Simulation summary

CuLaO3 (space group Ama2), neodymium at the lanthanum position, on 1 of 6 sublattice sites; DFT (r2SCAN); net spin magnetic moment per cell 3 μ_B; maximum site-projected spin moment 2.528 μ_B
Zn4HgS5 (space group I-4), neutral interstitial zinc, simulation box of 40 atoms; DD-r2SCANH; calculated energy gap between occupied and unoccupied states 1.760 eV
U3Sb4 (space group I-43d), tantalum at the uranium position, on 1 of 12 sublattice sites; DFT (LDA); substitution energy 1.14 eV
SnIr2Sr2 (space group C2/c); DFT (r2SCAN); density of states within about 0.2 eV of the Fermi energy 0.214 states/eV per atom
Cu4ScLa(10-10) (space group P6/mmm), 14.6 Å thick film; HISS (remark: doubtful: it includes the strain energy of another functional's geometry); E_surf 1.24 J/m2
Al4In3AuBa2 (space group P-4m2); DFT (r2SCAN); E_form -0.42 eV/atom
BaSrPdAg (space group C2); DFT (r2SCAN); Θ_D (elastic) 171.5 K
Rh3TiSc2(110) (space group P4/mmm), 8.8 Å thick film; DFT (r2SCAN); work function 4.09 eV
Hf4Co7Ge6 (space group Im-3m); optB86b-vdW; density of states within about 0.4 eV of the Fermi energy 0.539 states/eV per atom
Ba2HgO2Br2 (space group C2/m), (010) surface, 10.6 Å film; mBEEF; conduction band minimum below the vacuum level 1.87 eV
RbTlO (space group C2/m), (010) surface, 11.0 Å film; DFT (r2SCAN); calculated energy gap 1.57 eV
Nb5Si3 (space group Fmmm), iridium at the silicon position (10-fold site), on 1 of 12 sublattice sites; DFT (r2SCAN); cell length a 9.335 Å; b lattice parameter 9.347 Å; lattice parameter c 11.88 Å; mean dopant-site bond length (CN = 10) 2.796 Å; per-atom volume change ΔV/V_0 0.558 %
Sc5MoN6 (space group C2/m); PET-OMat-S (machine-learned potential); bulk modulus K 210 GPa
Ga7Zn5La (space group C2), neutral zinc vacancy (next to 6 Ga and 4 Zn), simulation box of 26 atoms; DFT (LDA); density of states within about 0.4 eV of the Fermi energy 0.347 states/eV per atom
ZrTaV2Ge2 (space group P4mm), Hf substituting for Zr, 1 in 4; DFT-PBEsol; substitution energy 0.15 eV
Yb2PdIr3 (space group R-3m); DFT-PBEsol (remark: doubtful: two programs disagree under PBEsol); V/N 17.5 Å³/atom
Al3As2Sb (space group Pmn2_1); sX-LDA; conduction-band effective mass 0.33 m_0
Al6InSb7 (space group R3m), mercury at the indium position, on 1 of 4 sublattice sites; DFT (r2SCAN); cell length a 4.393 Å; lattice parameter c 75.81 Å; mean dopant-site bond length (CN = 4) 2.774 Å; per-atom volume change ΔV/V_0 -0.241 %
PtPdAs4(001) (space group P2_1/c), 9.0 Å thick film; optB88-vdW (remark: doubtful: it includes the strain energy of another functional's geometry); E_surf 1.14 J/m2
EuFCl(100) (space group P4/nmm), 10.1 Å thick film; hybrid DFT (HSE06); net magnetization 2.33 μB per atom
ZnCd3Se2Te2 (space group Pmm2), neutral cadmium-on-tellurium antisite defect (next to 4 Cd), 32-atom supercell, referenced to the pure elements; DFT (LDA) (remark: doubtful: it includes the strain energy of another functional's geometry); defect formation enthalpy ΔH_f 2.52 eV
InBiSb2Te6 (space group Cm), iodine at the tellurium position (site 3 of 6), on 1 of 18 sublattice sites; HSE06+D3(BJ); calculated largest E_g near the Fermi energy 0.270 eV; calculated energy gap between occupied and unoccupied states 0.000 eV
BiSnCa2O6 (space group R3), neutral bismuth-on-calcium antisite defect (site 1 of 2), 30-atom supercell, referenced to the pure elements; mBEEF (remark: doubtful: it includes the strain energy of another functional's geometry); defect formation enthalpy ΔH_f 4.07 eV
TaIrRh (space group P63/mmc), (10-10) surface, 15.2 Å film; DFT-PBEsol; calculated energy gap 0.00 eV